Computed values

gaseous NbCl3, 10 Pa in 100 Pa N₂ by unimolecular rate theory on ωB97M-V//PBE0-D3(BJ) (remark: this method missed its lab check on main-group rates) -> upper-limit log10 k_tot (k_tot in s⁻¹), single-step unimolecular dissociation, all channels, 100 °C -44.1, upper-limit log10 k_tot (k_tot in s⁻¹), single-step unimolecular dissociation, all channels, 200 °C -32.1, upper-limit log10 k_tot (k_tot in s⁻¹), single-step unimolecular dissociation, all channels, 300 °C -24.3, upper-limit log10 k_tot (k_tot in s⁻¹), single-step unimolecular dissociation, all channels, 400 °C -18.9
gaseous CH3CHNC(CH3)NC(CH2)CH3, 10 Pa in 100 Pa N₂ by unimolecular rate theory on PBE0-D3(BJ) (remark: the same calculation in ωB97M-V missed its lab check on main-group rates; faster routes may be missing) -> upper-limit log10 k_tot (k_tot in s⁻¹), single-step unimolecular dissociation, all channels, 100 °C -24.7, upper-limit log10 k_tot (k_tot in s⁻¹), single-step unimolecular dissociation, all channels, 200 °C -15.2, upper-limit log10 k_tot (k_tot in s⁻¹), single-step unimolecular dissociation, all channels, 300 °C -9.0, upper-limit log10 k_tot (k_tot in s⁻¹), single-step unimolecular dissociation, all channels, 400 °C -4.7, temperature for an upper-limit total one-step unimolecular decomposition rate of 0.01 s⁻¹ 480 °C
gaseous CF2O, 10 Pa in 100 Pa N₂ by unimolecular rate theory on r2SCAN-D4//PBE0-D3(BJ) (remark: the same calculation in ωB97M-V missed its lab check on main-group rates) -> upper-limit log10 k_tot (k_tot in s⁻¹), single-step unimolecular dissociation, all channels, 100 °C -56.8, upper-limit log10 k_tot (k_tot in s⁻¹), single-step unimolecular dissociation, all channels, 200 °C -42.2, upper-limit log10 k_tot (k_tot in s⁻¹), single-step unimolecular dissociation, all channels, 300 °C -32.7, upper-limit log10 k_tot (k_tot in s⁻¹), single-step unimolecular dissociation, all channels, 400 °C -26.1
gaseous CH2ICHO, 10 Pa in 100 Pa N₂ by unimolecular rate theory on CCSD(T)//PBE0-D3(BJ) (remark: the same calculation in ωB97M-V missed its lab check on main-group rates; faster routes may be missing) -> upper-limit log10 k_tot (k_tot in s⁻¹), single-step unimolecular dissociation, all channels, 100 °C -12.9, upper-limit log10 k_tot (k_tot in s⁻¹), single-step unimolecular dissociation, all channels, 200 °C -7.4, upper-limit log10 k_tot (k_tot in s⁻¹), single-step unimolecular dissociation, all channels, 300 °C -3.8, upper-limit log10 k_tot (k_tot in s⁻¹), single-step unimolecular dissociation, all channels, 400 °C -1.4, temperature for an upper-limit total one-step unimolecular decomposition rate of 0.01 s⁻¹ 370 °C
gaseous CH3CH(CH3)NCHCHNC(CH2)CH3, 10 Pa in 100 Pa N₂ by unimolecular rate theory on r2SCAN-D4//PBE0-D3(BJ) (remark: the same calculation in ωB97M-V missed its lab check on main-group rates; faster routes may be missing) -> upper-limit log10 k_tot (k_tot in s⁻¹), single-step unimolecular dissociation, all channels, 100 °C -15.4, upper-limit log10 k_tot (k_tot in s⁻¹), single-step unimolecular dissociation, all channels, 200 °C -8.1, upper-limit log10 k_tot (k_tot in s⁻¹), single-step unimolecular dissociation, all channels, 300 °C -3.3, upper-limit log10 k_tot (k_tot in s⁻¹), single-step unimolecular dissociation, all channels, 400 °C 0.0, temperature for an upper-limit total one-step unimolecular decomposition rate of 0.01 s⁻¹ 335 °C
gaseous cyclo[C(CH2CH3)(SiCl3)CHCHCHCH], 10 Pa in 100 Pa N₂ by unimolecular rate theory on ωB97M-V//PBE0-D3(BJ) (remark: this method missed its lab check on main-group rates; faster routes may be missing) -> upper-limit log10 k_tot (k_tot in s⁻¹), single-step unimolecular dissociation, all channels, 100 °C -20.1, upper-limit log10 k_tot (k_tot in s⁻¹), single-step unimolecular dissociation, all channels, 200 °C -11.3, upper-limit log10 k_tot (k_tot in s⁻¹), single-step unimolecular dissociation, all channels, 300 °C -5.7, upper-limit log10 k_tot (k_tot in s⁻¹), single-step unimolecular dissociation, all channels, 400 °C -1.7, temperature for an upper-limit total one-step unimolecular decomposition rate of 0.01 s⁻¹ 390 °C
gaseous CoCp2, 10 Pa in 100 Pa N₂ by unimolecular rate theory on PBE0-D3(BJ) (remark: the same calculation in ωB97M-V missed its lab check on main-group rates; a ground state's spin is unsure) -> upper-limit log10 k_tot (k_tot in s⁻¹), single-step unimolecular dissociation, all channels, 100 °C -28.3, upper-limit log10 k_tot (k_tot in s⁻¹), single-step unimolecular dissociation, all channels, 200 °C -18.1, upper-limit log10 k_tot (k_tot in s⁻¹), single-step unimolecular dissociation, all channels, 300 °C -11.4, upper-limit log10 k_tot (k_tot in s⁻¹), single-step unimolecular dissociation, all channels, 400 °C -6.7, temperature for an upper-limit total one-step unimolecular decomposition rate of 0.01 s⁻¹ 545 °C
gaseous cyclo[C(CH3)(SiH3)CHCHCHCH], 10 Pa in 100 Pa N₂ by unimolecular rate theory on CCSD(T)//PBE0-D3(BJ) (remark: the same calculation in ωB97M-V missed its lab check on main-group rates; faster routes may be missing) -> upper-limit log10 k_tot (k_tot in s⁻¹), single-step unimolecular dissociation, all channels, 100 °C -19.6, upper-limit log10 k_tot (k_tot in s⁻¹), single-step unimolecular dissociation, all channels, 200 °C -11.4, upper-limit log10 k_tot (k_tot in s⁻¹), single-step unimolecular dissociation, all channels, 300 °C -6.1, upper-limit log10 k_tot (k_tot in s⁻¹), single-step unimolecular dissociation, all channels, 400 °C -2.3, temperature for an upper-limit total one-step unimolecular decomposition rate of 0.01 s⁻¹ 410 °C
gaseous MoOCl2, 10 Pa in 100 Pa of N2 by unimolecular rate theory on ωB97M(2)//PBE0-D3(BJ) (remark: the same calculation in ωB97M-V missed its lab check on main-group rates) -> upper-limit log10 k_tot (k_tot in s⁻¹), single-step unimolecular dissociation, all channels, 100 °C -45.6, upper-limit log10 k_tot (k_tot in s⁻¹), single-step unimolecular dissociation, all channels, 200 °C -33.2, upper-limit log10 k_tot (k_tot in s⁻¹), single-step unimolecular dissociation, all channels, 300 °C -25.3, upper-limit log10 k_tot (k_tot in s⁻¹), single-step unimolecular dissociation, all channels, 400 °C -19.8
gaseous cyclo[C(O)CH2CHCHCHCHCHCH], 10 Pa in 100 Pa N₂ by unimolecular rate theory on ωB97M-V//PBE0-D3(BJ) (remark: this method missed its lab check on main-group rates; faster routes may be missing; a species has a lower, rearranged form) -> upper-limit log10 k_tot (k_tot in s⁻¹), single-step unimolecular dissociation, all channels, 100 °C -34.9, upper-limit log10 k_tot (k_tot in s⁻¹), single-step unimolecular dissociation, all channels, 200 °C -24.0, upper-limit log10 k_tot (k_tot in s⁻¹), single-step unimolecular dissociation, all channels, 300 °C -16.9, upper-limit log10 k_tot (k_tot in s⁻¹), single-step unimolecular dissociation, all channels, 400 °C -11.9, temperature for an upper-limit total one-step unimolecular decomposition rate of 0.01 s⁻¹ 755 °C
gaseous BH2N(C(CH3)(NCH(CH3)2))(CH(CH3)2), 10 Pa in 100 Pa of N2 by unimolecular rate theory on ωB97M-V//PBE0-D3(BJ) (remark: this method missed its lab check on main-group rates; faster routes may be missing) -> upper-limit log10 k_tot (k_tot in s⁻¹), single-step unimolecular dissociation, all channels, 100 °C -14.6, upper-limit log10 k_tot (k_tot in s⁻¹), single-step unimolecular dissociation, all channels, 200 °C -7.6, upper-limit log10 k_tot (k_tot in s⁻¹), single-step unimolecular dissociation, all channels, 300 °C -3.0, upper-limit log10 k_tot (k_tot in s⁻¹), single-step unimolecular dissociation, all channels, 400 °C 0.2, temperature for an upper-limit total one-step unimolecular decomposition rate of 0.01 s⁻¹ 330 °C
gaseous SiBrCl3, 10 Pa in 100 Pa N₂ by unimolecular rate theory on PBE0-D3(BJ) (remark: the same calculation in ωB97M-V missed its lab check on main-group rates) -> upper-limit log10 k_tot (k_tot in s⁻¹), single-step unimolecular dissociation, all channels, 100 °C -35.1, upper-limit log10 k_tot (k_tot in s⁻¹), single-step unimolecular dissociation, all channels, 200 °C -24.4, upper-limit log10 k_tot (k_tot in s⁻¹), single-step unimolecular dissociation, all channels, 300 °C -17.6, upper-limit log10 k_tot (k_tot in s⁻¹), single-step unimolecular dissociation, all channels, 400 °C -13.0